Computed values

compound; space group; system; functional; remark; CBM depth below vacuum [eV]
aluminum arsenate (112); I4̄; outermost layer a half-occupied layer of O, subsurface AlAs, from the bulk band edges; DFT (r2SCAN); -; 5.22
monoclinic cesium bisulfate (001); -; outermost layer H, subsurface O, from the bulk band edges; hybrid DFT (HSE06); -; 0.46
C7H14Ag2N4S2; P-1; (001) surface, ending in N over AgC, from the bulk band edges; hybrid DFT (HSE06); -; 2.80
orthorhombic inverse perovskite Ca₃GeO (001); Pnma; outermost layer 2 Ca, subsurface Ca, from the bulk band edges; hybrid DFT (HSE06); The ionisation energy lies outside the usual range, so it may be wrong; 1.17
tetragonal YNbO4; I41/a; (112) surface, ending in O over 2 O, from the bulk band edges; DFT (r2SCAN); -; 3.35
apatite-type Ba₂La₃Si₃O₁₂F (112̄1); -; outermost layer F (out of LaOF), subsurface a half-occupied layer of Ba₂La₄, O, O, 2 O, O, LaO (out of LaOF) and SiO₂, from the bulk band edges; hybrid DFT (HSE06); -; -0.62
lanthanum zirconate (010); C2/m; outermost layer La, subsurface 2 O, from the bulk band edges; DFT (r2SCAN); -; 0.84
RbNdW2O8; C2/c; (20-1) surface, ending in O (out of 3 O) over 2 O (out of 3 O), W, O, RbNd, O, W, 3 O, 3 O and W, from the bulk band edges; DFT (r2SCAN); 4f levels left out; 2.68
Ba₃Sc₂O₆ (103); I4/mmm; outermost layer Ba, subsurface 2 O, from the bulk band edges; DFT (r2SCAN); -; 0.85
Rb₃BP₂ (111̄); C2/c; outermost layer Rb, subsurface P, from the bulk band edges; r2SCAN+rVV10; -; 0.93
InGeSbO₆ (100); P4₂nm; outermost layer 2 O, subsurface O, from the bulk band edges; DFT (r2SCAN); -; 6.73
Sr3V2H2O5; Immm; (103) surface, ending in half a plane of O over Sr, from the bulk band edges; DFT (r2SCAN); -; 2.44
α-calcium pentafluoroaluminate (110); -; outermost layer F, subsurface F and Ca, from the bulk band edges; hybrid DFT (HSE06); -; 0.83
AgCuIn₂Se₄ (001); I4̄; outermost layer a half-occupied layer of Se, subsurface AgIn, from the bulk band edges; r2SCAN+rVV10; -; 4.65
double perovskite LiLa₂SbO₆ (011); -; outermost layer a half-occupied layer of Li, subsurface O, from the bulk band edges; DFT (r2SCAN); -; 0.52
BaPb2(CO3)2F2; R-3m; (10-11) surface, ending in Pb over O (out of 3 O), F, C, 2 O (out of 3 O) and Ba, from the bulk band edges; r2SCAN+rVV10; -; 0.97
cubic CaTiO3; Pm-3m; (210) surface, ending in TiO2 over CaO, from the bulk band edges; DFT (r2SCAN); -; 3.69
RbVO₂(SeO₄)·3H₂O (100); P2₁; outermost layer O (out of OSe), subsurface H (out of OH), O (out of OH), O, Se (out of OSe) and H, from the bulk band edges; hybrid DFT (HSE06); -; 4.08
SrMgGe; Pnma; (101) surface, ending in SrGe over Sr, from the bulk band edges; hybrid DFT (HSE06); -; 2.21
C₄H₁₄Br₄N₂Pb (001); P1̄; outermost layer 2 H, subsurface 2 H and N, from the bulk band edges; r2SCAN+rVV10; -; 2.42
α-bismuth tantalate (100); -; outermost layer 2 O, subsurface TaO₂, from the bulk band edges; DFT (r2SCAN); -; 2.87
KY(SeO₃)₂ (101); Pnma; outermost layer O, subsurface 2 K, from the bulk band edges; hybrid DFT (HSE06); -; 0.68
enargite-type copper selenophosphate (010); -; outermost layer Cu₂Se₂, subsurface PSe, from the bulk band edges; hybrid DFT (HSE06); -; 4.21
ScInW2O8; P-3m1; (10-12) surface, ending in half a plane of O over O, from the bulk band edges; hybrid DFT (HSE06); -; 3.01